Computed values

At the r2SCAN level, BaZn2Al2 (space group I4/mmm) shows a volume of 22.2 Å³/atom. According to at 0 K, r2SCAN, ZnIn2I4 (space group P21) has a largest clamped Pockels coefficient r of 13.94 pm/V, a clamped n³r in the best direction of 173.2 pm/V and a largest clamped n³r over the permittivity along the field of 7.55 pm/V. According to r2SCAN+rVV10, CsNi2Te3 (space group P-3m1) has a net moment of 0.00 μB/atom. At the r2SCAN level, Ag13OsO6 (space group Fm-3c) shows a share of sunlight that a flat surface absorbs of 45 %, a transmittance of daylight through a film 200 nm thick of 0.0 %, a ratio of the second-greatest to the greatest of the three principal plasma energies of 1, a reflectance at 555 nm of 56 %, a plasmonic quality −ε1/ε2 at 555 nm of 0.57 and a contrast of the reflectance between polarisations at 555 nm of 0 points. According to r2SCAN, Ca2ReOs3 (space group P63/mmc) has a theoretical band gap of 0.00 eV. At the r2SCAN+rVV10 level, HgZnTe2 (space group P-4m2) shows a volume of 31.2 Å³/atom. At the phonons alone in PBEsol, at 300 K level, PtTl (space group P6_3/mmc) shows a mean free path of electrons at 300 K of 22.0 nm. At the r2SCAN level, Li4NCl (space group R-3m) shows an electronic permittivity of 3.68, a lowest optical vibration of 138 cm⁻¹, a highest vibration at Γ, with the longitudinal shift of 704 cm⁻¹ and a frequency of Li in step with its own copies of 409 cm⁻¹.